Calculated properties

1. o-HfO2 in Pca21, complex formed by a vacant oxygen site and a vacant oxygen site, charge -1, spin 1/2, on the O site with 4 Hf at a mean 2.18 Å and the O site with 4 Hf at a mean 2.18 Å, about C1 symmetry, nucleus: Hf with 5 O at 2.10 to 2.23 Å, with the most spin: DD-PBE0 on HSE06 geometries (remark: hardly checked against measurements for such a metal; this charge is never the stable one; the electron may be partly the host's own; the orbital term is left out, and may be large; the isotropic part lacks core polarization) isotropic hyperfine coupling constant of ¹⁷⁷Hf -19.4 MHz, dipolar ¹⁷⁷Hf hyperfine coupling constant T (A∥ = a_iso + 2T) -6.36 MHz